Calculated properties

formula, space group, method, remark, E_f [eV/atom], experimental value
La2Ru2SiGe, Imma, PET-OMAD-S (machine-learned potential), -, -0.79, -
BaLaZn2Sb2, P-3m1, PBEsol, -, -0.71, -
CdZn2S3, R3m, PBEsol, -, -0.73, -
Pb3Si3Ge2, Pmm2, HSE06, -, 0.31, -
ZrGa2Al3, P-4m2, PBEsol, -, -0.28, -
BaMg2Ag2, I4/mmm, HSE06, -, -0.21, -
Sc2Ru3Sn, P-3m1, r2SCAN, -, -0.57, -
Sr6As3P, Cm, r2SCAN, doubtful: it relaxed to a cell whose proportions differ from the given one's by over 8%, -1.31, -
Pb3Hg3SeTe5, Pmm2, r2SCAN, -, -0.22, -
Y3RuAl3Si2, P-62m, SevenNet-0 (machine-learned potential), -, -0.75, -
NbTi2AlB, P4/mmm, LDA, -, -0.30, -
Cd2Hg2Se3Te, Pm, r2SCAN, -, -0.47, -
CaAg2Ga3, P6/mmm, HSE06, -, -0.26, -
TiW, Fd-3m, HSE06, -, 0.03, -
Sc3HfAl2C2, P3m1, mBEEF, -, -0.59, -
ordered Pt3In0.5Al0.5, P4/mmm, r2SCAN, -, -0.58, -
BaLaZn2Ga2, P-3m1, SevenNet-l3i5 (machine-learned potential), -, -0.49, -
TiZnGa, P-6m2, SevenNet-l3i5 (machine-learned potential), -, -0.39, -
Rh3AgGa2, P2/m, PBEsol, doubtful: it relaxed to a cell whose proportions differ from the given one's by over 8%, -0.40, -
Mg2NiAg, Fm-3m, HSE06, doubtful: it includes the strain energy of another functional's geometry, -0.15, -
TaNb3Mo2C3, P3m1, OFR2, doubtful: it includes the strain energy of another functional's geometry, -0.48, -
TiVCo2Sb2, P-4m2, PBEsol, -, -0.45, -
GaBiS3, P21/m, HSE06, -, -0.47, -
CoNiCu, I4mm, HSE06, -, -0.01, -
VCu2Pd, I4/mmm, PBEsol, -, -0.09, -
TaV2N3, P4/mmm, MACE-MPA-0 (machine-learned potential), -, -0.67, -
Mg5Co, P4/mmm, PBEsol, -, 0.09, -
Au2CuAl, P4/mmm, LDA, -, -0.29, -
NaN3, I4/mcm, r2SCAN+D3(BJ), -, -0.15, "NaN3 (R-3m): formation enthalpy 22 kJ/mol, or 0.057 eV/atom (298 K)"
In2Al3P2Sb3, R3m, PET-OMat-S (machine-learned potential), -, -0.18, -
ordered MoAs0.5P0.5, Imm2, SevenNet-0 (machine-learned potential), -, -0.45, -
AgCuCdPbSe4, I-4, vdW-DF3-opt1, doubtful: it includes the strain energy of another functional's geometry, -0.22, -